| formula | theory | remark | result |
|---|---|---|---|
| Sc on Se's site in free-standing monolayer 2H-WSe2 | DFT-HSE06 | not checked against measurements | charge-neutral formation energy with chemical potentials from hcp Sc and solid Se 2.23 eV |
| nitrogen adatom on a single layer of MoSi$_2$N$_4$ in vacuum, with no substrate | DFT-HSE06 | not checked against measurements | zero-charge defect formation energy, N$_2$ gas reservoir 4.92 eV |
| substitutional Si on the Ge site in a freestanding puckered GeS monolayer | r2SCAN+rVV10 | a lower bound, as the guest's own compounds aren't counted; not checked against measurements | E$_f$ (q = 0, Ge-rich, μ_Si = μ(diamond-structure Si)) 0.30 eV; E$_f$ (q = 0, S-rich, μ_Si = μ(diamond-structure Si)) -0.02 eV |
| Mg substituting for Mo in free-standing monolayer 2H-MoSe$_2$ | r2SCAN+rVV10 | not checked against measurements | E$_{form}$ (neutral, hcp Mg and bcc Mo references) 2.87 eV |
| CH on Se's site in free-standing monolayer 1T-HfSe2 | r2SCAN+rVV10 | depends on the cell's size; not checked against measurements | formation energy when neutral (from graphite, H2 gas and solid Se) 2.87 eV |
| Mo on W's site in free-standing monolayer WS2 (2H) under 4% biaxial tension | rev-vdW-DF2 | a lower bound, as the guest's own compounds aren't counted; not checked against measurements | ΔE$_f$, neutral charge state, W-rich, Mo supplied by bcc Mo -0.22 eV; ΔE$_f$, neutral charge state, S-rich, Mo supplied by bcc Mo -2.56 eV |
| free-standing single layer of 1T-SnS$_2$ with one adsorbed aluminum atom | r2SCAN+rVV10 | depends on the cell's size; the adatom has sunk in, nearly as a split interstitial; the same atoms are lower as another defect; not checked against measurements | E$_f$(q = 0), μ_Al = μ(fcc Al) 0.04 eV |
| P-on-N defect in suspended monolayer β-ZrNCl | rev-vdW-DF2 | not checked against measurements | formation energy when neutral (from black P and N2 gas) 4.07 eV |
| interstitial of Fe within the atomic layer of free-standing single-layer InSe | DFT-HSE06 | the same atoms are lower as another defect; a hybrid suits the metal reservoir poorly; not checked against measurements | formation energy for charge state q = 0, with μ_Fe from body-centered cubic Fe 2.11 eV |